{"compound": "rhombohedral Ba1 F7 Nb1", "space_group": "R3", "method": "r²SCAN", "density [g/cm³]": 4.87, "cohesive energy [eV/atom]": 5.36}
{"compound": "tetragonal Sb1 Ti2", "space_group": "I4/mmm", "method": "r²SCAN", "density [g/cm³]": 6.36, "energy above competing phases [meV/atom]": -24, "cohesive energy [eV/atom]": 4.52, "states at Fermi level [per eV per atom]": 0.73}
{"compound": "orthorhombic BaTiSe3 (barium titanium selenide)", "space_group": "Cmc21", "method": "r²SCAN", "density [g/cm³]": 5.31, "energy above competing phases [meV/atom]": 3, "cohesive energy [eV/atom]": 4.62, "states at Fermi level [per eV per atom]": 0.04}
{"compound": "orthorhombic Cs2 Li1 Rb1 Sn4", "space_group": "Cmcm", "method": "r²SCAN", "density [g/cm³]": 3.80, "energy above competing phases [meV/atom]": 29, "cohesive energy [eV/atom]": 2.47}